Simulation summary

* amorphous SiO2 surface with an OH density of 4.1 nm⁻², etch step (*O)2SiF(OH) + HF(g) + NH3(g) → (*O)SiF2(OH) + *OH + NH3(g) (HF breaking the Si-O back bond, with NH3 as the proton's relay), site with one Si atom initially bonded to one F (1.59 Å) and three O (1.59, 1.61, 1.63 Å), 1.45 nm² surface cell: ωB97M-V//r2SCAN+rVV10 with a CCSD(T) cluster correction (remark: not checked against measurements; one patch of a glass that a learned potential made; one site of one small amorphous model; the reference surface relaxed to a lower form; the surface is metastable, as it has a lower form) E_ads of both molecules together before reaction (negative if bound) -1.32 eV, ΔEr from isolated reactants to desorbed products -0.34 eV, reaction energy before product desorption, relative to the separated reactants -1.05 eV